Simulation summary

Formula	System	Method	Remark	pre-reaction adsorption energy (negative = favorable) [eV]	E(separated products) − E(separated reactants) [eV]	E(adsorbed products) − E(separated reactants) [eV]	E_des of the gaseous product [eV]
α-quartz SiO2(10-10) with a vicinal silanol density of 7.6 nm⁻²	etch step (*O)Si(OH)3 + H2O(g) → *OH + Si(OH)4(g) (H2O breaking the last Si-O back bond; once the site has reacted with 2 H2O), 1.31 nm² supercell	RPBE//r²SCAN+rVV10	not checked against measurements	-0.36	-0.10	-0.12	0.02